Simulation summary

* C₉H₁₀P₂ (P2₁): SCAN+rVV10 calculated lowest direct bandgap 3.426 eV
* Sn3Br2I4 (P-3m1), at 2 GPa: rev-vdW-DF2 calculated lowest direct bandgap 1.377 eV